{"compound": "AgIn(SO₄)₂", "space_group": "C2/m", "method": "r²SCAN", "bulk modulus of elasticity [GPa]": 30.8}
{"compound": "Ca₂YNpN₄", "space_group": "P2/m", "method": "r²SCAN", "principal EFG component Vzz at the Y site [×10²¹ V/m²]": -8.10, "electric field gradient asymmetry η at the yttrium nucleus": 0.58}
{"compound": "Na₄Pu₃MoN₈", "space_group": "Cm", "method": "r²SCAN", "Mo magnetic moment [μB]": 0.14}
{"compound": "Sc₃Rh₄As₄", "space_group": "Immm", "method": "r²SCAN", "modulus of elasticity in shear [GPa]": 68.9, "E [GPa]": 180, "Poisson coefficient": 0.31, "mass per unit volume [g cm⁻³]": 7.77, "bulk modulus of elasticity [GPa]": 158, "universal anisotropy": 0.17}